{"formula": "orthorhombic Sr2CaIr", "sg": "Pnma, no. 62", "case": "neutral interstitial Xe atom (Xe_i), 32-atom host supercell", "xc": "r2SCAN+SOC", "DOS within ~0.4 eV of E_F [states/eV per atom]": 0.535}